First-principles data

Task: estimate the rev-vdW-DF2 result for Mo(HCl)(NH)Cl2 on Mo/N-terminated β-Mo2N(001) (remark: some starts fell apart, so it may be short-lived).
Answer: shortest Mo-N distance (adsorbate Mo, surface N) 2.00 angstrom, shortest adsorbate-surface Mo-Mo bond length 2.62 angstrom, shortest Cl-Mo distance (adsorbate Cl, surface Mo) 2.49 angstrom, shortest N-Mo distance (adsorbate N, surface Mo) 2.13 angstrom, d_max(Mo-Cl) within the adsorbate 2.75 angstrom and Cl–H bond length in the adsorbate 1.30 angstrom